Compound, Case, Method, Remark, Result
V_Ga near the Al2SiO5/GaN(0001) interface, "6.1 Å into the GaN from interface 1, the Ga face, (0001), of GaN against Al2SiO5, at a site bonded to 4 N", hybrid DFT (HSE06), one site in one model; the defect moves or rebonds away from this site; not converged with the cell's size; an unsure charge correction; this method missed its lab check; includes rebonding, "vertical CTL from q = +4 to q = +3 with respect to the GaN VBM 1.40 eV; E(q = +3, geometry of q = +4) − E(q = +3, relaxed geometry) 1.08 eV; vertical CTL from q = +3 to q = +4 with respect to the GaN VBM -0.47 eV; E(q = +4, geometry of q = +3) − E(q = +4, relaxed geometry) 0.79 eV; ΔQ = (Σ mi ΔR_i²)^½ between charge states +4 and +3 7.0 amu^½ Å"
near-interface H interstitial at SiO2 on GaN(1-100), "0.1 Å into the amorphous SiO2 from interface 1, bonded to 1 N at charge +1, bonded to 1 N at charge -1", hybrid DFT (HSE06), "one site in one model; the H stays a proton, with its electrons on the stack's own atoms; this method missed its lab check; includes rebonding", "vertical CTL from q = 0 to q = -1 with respect to the GaN VBM 3.85 eV; E(q = -1, geometry of q = 0) − E(q = -1, relaxed geometry) 0.90 eV; vertical CTL from q = -1 to q = 0 with respect to the GaN VBM 1.86 eV; E(q = 0, geometry of q = -1) − E(q = 0, relaxed geometry) 1.09 eV; ΔQ = (Σ mi ΔR_i²)^½ between charge states 0 and -1 4.2 amu^½ Å"
N vacancy near the interface of Al0.5Ga0.5N strained in-plane to the GaN(0001) lattice, "1.6 Å into the GaN from interface 1, the Ga face, (0001), of GaN against Al0.5Ga0.5N, at a site bonded to 4 Ga", hybrid DFT (HSE06), one site in one model; a metastable level; this method missed its lab check, "vertical CTL from q = +3 to q = +2 with respect to the GaN VBM 1.44 eV; E(q = +2, geometry of q = +3) − E(q = +2, relaxed geometry) 0.96 eV; vertical CTL from q = +2 to q = +3 with respect to the GaN VBM -0.31 eV; E(q = +3, geometry of q = +2) − E(q = +3, relaxed geometry) 0.79 eV; ΔQ = (Σ mi ΔR_i²)^½ between charge states +3 and +2 3.9 amu^½ Å"
Al vacancy near the interface of Al0.25Ga0.75N strained in-plane to the GaN(0001) lattice, "1.0 Å into the Al0.25Ga0.75N from interface 2, the N face, (000-1), of GaN against Al0.25Ga0.75N, at a site bonded to 4 N", hybrid DFT (HSE06), one site in one model; the defect moves or rebonds away from this site; this method missed its lab check; includes rebonding, "vertical CTL from q = +4 to q = +3 with respect to the GaN VBM 1.21 eV; E(q = +3, geometry of q = +4) − E(q = +3, relaxed geometry) 1.18 eV; vertical CTL from q = +3 to q = +4 with respect to the GaN VBM -0.48 eV; E(q = +4, geometry of q = +3) − E(q = +4, relaxed geometry) 0.51 eV; ΔQ = (Σ mi ΔR_i²)^½ between charge states +4 and +3 6.3 amu^½ Å"
N replacing O near the interface between an Al2O3 overlayer and GaN(0001), "1.1 Å into the amorphous Al2O3 from interface 1, the Ga face, (0001), of GaN against Al2O3, at a site bonded to 2 Al + 1 Ga", hybrid DFT (HSE06), one site in one model; this method missed its lab check, "vertical CTL from q = 0 to q = -1 with respect to the GaN VBM 2.67 eV; E(q = -1, geometry of q = 0) − E(q = -1, relaxed geometry) 1.04 eV; vertical CTL from q = -1 to q = 0 with respect to the GaN VBM 0.62 eV; E(q = 0, geometry of q = -1) − E(q = 0, relaxed geometry) 1.01 eV; ΔQ = (Σ mi ΔR_i²)^½ between charge states 0 and -1 2.5 amu^½ Å"